First-principles data

At the DFT (r2SCAN) level, Zr4As3 [I-43d] shows a density of states within about 0.4 eV of the Fermi level of 0.605 states/eV per atom.

At the DFT (r2SCAN) level, a palladium-for-magnesium substitution (Pd_Mg) in chalcopyrite magnesium germanium phosphide (1/8 substitution) shows a calculated widest gap near the Fermi level of 0.789 eV and a calculated gap between filled and empty levels of 0.228 eV. In the lab, undoped MgGeP2 (sphalerite, F-43m) shows a band gap of 2.0 eV.

At the DFT (r2SCAN) level, tetragonal BeNaAgSnSe₄ [I-4, #82] shows a hole mass (harmonic mean over directions) of 1.017 m_e and an energy of mixing from BeAg2SnSe4 and BeNa2SnSe4 in the I-42m structure of 0.546 meV/atom.

According to HISS, TiVMoCo [F-43m] has a calculated band gap of 0.00 eV.

At the DFT (r2SCAN) level, an orthorhombic Ta₃WMo₈(001) slab [Immm, #71] (slab thickness = 14.3 Å) shows a density of states within about 0.2 eV of the Fermi level of 0.648 states/eV per atom.

According to hybrid DFT (HSE06), a tetragonal LaTiAlGe₂(100) slab [I-4m2, #119] (slab thickness = 8.1 Å) has a calculated band gap of 0.00 eV.

According to BEEF-vdW, a (100)-oriented film of Au₆AgIn₂ (~9 Å thick) has a calculated band gap of 0.00 eV.

At the DFT (r2SCAN) level, a neutral missing chromium atom (V_Cr) in rhombohedral CrAuF₆ [R-3, #148] (32-atom supercell, elemental reference states) (remark: doubtful) shows a formation energy of 10.31 eV.

At the DFT (r2SCAN) level, Zn substituting for Al in InAlAsSb [R3m] (1 in 7) shows a lattice constant a of 4.329 Å, a lattice constant c of 21.29 Å, a mean distance from the doped site to its 4 nearest neighbours of 2.580 Å and a change in volume per atom of -0.366 %.

According to Hartree-Fock, a neutral missing phosphorus atom (V_P) in monoclinic ScAgP₂O₇ [C2, #5] (33 atoms/cell) has a net spin moment of the cell of 3 μB and a largest spin moment on one atom of 0.835 μB.

According to DFT-PBEsol, a trigonal HfPd₂P₂(11-20) slab [P-3m1, #164] (slab thickness = 5.8 Å) has a density of states within about 0.2 eV of the Fermi level of 0.512 states/eV per atom.

At the DFT (r2SCAN) level, a neutral missing phosphorus atom (V_P) in monoclinic CrPO₅ [Cc, #9] (28 atoms/cell) (remark: doubtful) shows a largest spin moment on one atom of 0.366 μB.